We ran r2SCAN + T-matrix and Boltzmann transport on interstitial Cr (Crᵢ) in 4H-SiC (4H, defect charge +1, N_unpaired = 1, free carriers ignored, 1e20 cm^-3 defects) (remark: this method missed its lab check on dopants that give free carriers; the defect's scattering is probably a little low; leaves out scattering by the defect's spin or reorientation) and found that its average inverse relaxation time for phonon-defect scattering at 2 THz is 0.29 ns⁻¹, its average inverse relaxation time for phonon-defect scattering at 3 THz is 1.6 ns⁻¹, its average inverse relaxation time for phonon-defect scattering at 4 THz is 5.7 ns⁻¹, its average inverse relaxation time for phonon-defect scattering at 6 THz is 38 ns⁻¹, its average inverse relaxation time for phonon-defect scattering at 8 THz is 140 ns⁻¹ and its average inverse relaxation time for phonon-defect scattering at 12 THz is 120 ns⁻¹.